| Crystal | Case | Theory | Remark | Result |
|---|---|---|---|---|
| hydroxylated bixbyite In2O3(111) (3.4 bridging OH nm⁻²) | reaction O-SnMe3* + H2O → O-SnMe2(OH)* + CH4 (co-reactant's ligand exchange; following O-H* + SnMe4 → O-SnMe3* + CH4; the grafted Sn is bonded to one O of the surface), 1.78 nm² cell | rev-vdW-DF2//r2SCAN+rVV10 | not checked against measurements | adsorption energy before reaction (negative if bound) -0.90 eV; reaction energy (from the separated reactants to the separated products) -0.70 eV; reaction energy (from the separated reactants to the separated products, at the best site found) -0.99 eV; reaction energy (from the separated reactants to the adsorbed products, before desorption) -0.93 eV; desorption energy of the gaseous product 0.23 eV |
| m-zirconia | O vacancy defect complexed with La at the Zr position, charge -2, spin 1/2, on the O site with 3 Zr at a mean 2.09 Å, about C1 symmetry, nucleus: Zr with 6 O at 2.05 to 2.35 Å, 3.31 Å from the atom with the most spin | PBEsol on HSE06 geometries | not checked against measurements; the sign means little, as η is near 1 | quadrupole coupling eQVzz/h of ⁹¹Zr 31.2 MHz |